GW (G₀W₀@r2SCAN) predicts that laurionite-type Ba(OH)I (start: r²SCAN) has a computed E_gap of 6.44 eV.
PBEsol predicts that KBa12Sr3Ir8Ta8O48 (F-43m) has a volumetric mass density of 9.16 g cm⁻³, a decomposition energy (negative if stable) of 21 meV per atom and an electronic DOS g(EF) of 0.22 per eV per atom.
r2SCAN predicts that the CaIrIn4 (211) surface (No. 51) has a work function φ of 4.02 eV.
the study of adsorption in HSE06 (starting from r2SCAN's structures) gives the AgZn2InS4 (010) surface (No. 7) a HSE06 ΔE_ads(O) of 2.44 eV, a HSE06 ΔE_ads(S) of 1.02 eV and a difference in adsorption energies (O minus S) at the HSE06 level of 1.42 eV.
HSE06 gives InSb2Se (No. 2) a computed Eg^dir of 1.12 eV.
r2SCAN predicts that CsRbNaTlF6 (No. 216) has a bulk modulus B of 41 GPa.
r2SCAN gives Co12Ni9Te4 (No. 25) an elongation ratio of the Wulff shape of 1.03, a flatness of the crystal's equilibrium form of 10.42, a fractional area of the dominant set of symmetry-equivalent faces on the Wulff polyhedron of 85 %, a weighted surface energy γ̄ (Wulff shape) of 0.35 J/m² and an ECS sphericity of 0.42.
r2SCAN gives Sc7Al9O24 (Cm) a bulk modulus B of 225 GPa.